[r²SCAN] Ca2MgO3 in No. 164, Va_Ca^{0} defect, Ca-rich conditions: defect formation energy = 8.7 eV
[r²SCAN+rVV10] MgHgTe2 in R3m, neutral Hg vacancy, Hg-rich: defect formation energy = 1.8 eV
[r²SCAN+rVV10] BaLa2Te4 in No. 62, Va_La^{0} defect, 4c site (0.44, 0.25, 0.89), under La-rich conditions: defect formation energy = 6.7 eV
[r²SCAN] LaNi2P2 in I4/mmm, neutral Ni vacancy, Ni-rich: defect formation energy = 1.1 eV
[r²SCAN] ordered CdGe0.5Si0.5P2 in No. 82, Va_P^{0} defect, P-rich conditions: defect formation energy = 2.5 eV
[r²SCAN] BaTa6O16 in No. 38, Va_Ba^{0} defect, Ba-rich conditions: defect formation energy = 8.8 eV
[r²SCAN+rVV10] Ba5Sb5As2 in No. 12, Va_Sb^{0} defect, Sb-rich chemical potentials, position 4i, (x, y, z) = (0.06, 0, 0.31) (remark: ends as As on Sb's site beside a vacancy of As): defect formation energy = 0.1 eV
[r²SCAN] Ba3CaSn2 in Ibam, neutral Ba vacancy, site 4a at 0 0 0.25, Ba-rich: defect formation energy = 1.7 eV
[r²SCAN] Tm3FeSi3 in No. 12, Va_Fe^{0} defect, Fe-rich conditions: defect formation energy = 1.3 eV
[r²SCAN] Ti3SnO7 in No. 11, Va_Sn^{0} defect, Sn-rich conditions (remark: Another defect let the crystal relax to a form that is 3 meV per atom lower, so the crystal is unstable at 0 K): defect formation energy = 2.0 eV
[r²SCAN] ordered ZnSe0.75S0.25 in No. 160, Va_Se^{0} defect, Wyckoff 3a, (x, y, z) = (0, 0, 0.56), Se-rich chemical potentials: defect formation energy = 3.8 eV
[r²SCAN+rVV10] BiInS2 in No. 12, Va_S^{0} defect, S-rich chemical potentials, position 4i, (x, y, z) = (0.42, 0, 0.83) (remark: Another defect let the crystal relax to a form that is 5 meV per atom lower, so the crystal may be unstable, though in a metal so small a gain may come from the sampling of k-points): defect formation energy = 1.9 eV
[r²SCAN] TaRh2 in No. 62, Va_Rh^{0} defect, 4c site (0.06, 0.25, 0.78), under Rh-rich conditions: defect formation energy = 2.2 eV
[r²SCAN] Sr5Nb5O17 in No. 58, Va_O^{0} defect, Wyckoff site 4g, x = 0.29, y = 0.29, z = 0, oxygen-rich environment: defect formation energy = 5.7 eV
[r²SCAN] wurtzite BP, Va_P^{0} defect, P-rich conditions: defect formation energy = 6.0 eV
[r²SCAN+rVV10] Se2O5 in P21/c, neutral Se vacancy, site 4e at 0.0 0.2 0.13, Se-rich: defect formation energy = 3.2 eV